Simulation summary

bare α-quartz SiO2(0001), closed by siloxane bridges, gain peak (mostly the antisymmetric deformation of CH3 bonded to C) in the infrared difference spectrum (after less before, reacting groups only, field normal to the surface, 20 cm-1 line width) of the step Hf(NEtMe)4 → Hf(NEtMe)3* + NEtMe*, 1.4 nm² cell by r2SCAN+rVV10 (remark: such values missed their lab check in r2SCAN+rVV10; the product may have lower forms) => harm. freq. 1479 cm^-1
Si(100)-(2×1), with one H on each dimer atom, band of the rock of CH3 bonded to C (mixed with the C-C stretch of CH2 bonded to C and Si; C-C stretch of CH3 bonded to C; the 2nd highest in wavenumber of 3 such; one mode per cell) at the reacting site after the step Si-H* + Si(nPr)Cl3 → Si-Si(nPr)Cl2* + HCl, 1.2 nm² cell by r2SCAN+rVV10 (remark: the product may have lower forms) => harm. freq. 907 cm^-1, vibrational wavenumber in the harmonic approximation with hydrogen exchanged for deuterium 718 cm^-1
m-hafnium dioxide, B atom occupying a Hf lattice site (B(Hf)), charge -1, C1 symmetry, local vibrational mode: the 2nd highest of 3 by DFT-r2SCAN (remark: its lab check passed, but had no case like this) => harm. freq. 1139 cm^-1, harmonic vibrational frequency with the defect's ¹¹B replaced by ¹⁰B 1177 cm^-1
β-Si₃N₄(0001) functionalized with NH₂ at 6.0/nm² and NH at 6.0/nm², band of the bend of NH bonded to two Si (the lower in wavenumber of 2 such; one mode per cell) at the reacting site after the step N-H* + SiMe2(NMe2)2 → N-SiMe(NMe2)2* + CH4, cell area 1.5 nm² by rev-vdW-DF2 (remark: such values missed their lab check in r2SCAN+rVV10; the product may have lower forms) => harm. freq. 875 cm^-1
corundum (aluminium oxide), C-C pair (C(Al)–C(Al)), charge -4, C1 symmetry, local vibrational mode: the 3rd highest of 5, mainly a stretch of O-C by RPBE at r2SCAN's lattice (remark: its lab check passed, but had no case like this) => harm. freq. 1129 cm^-1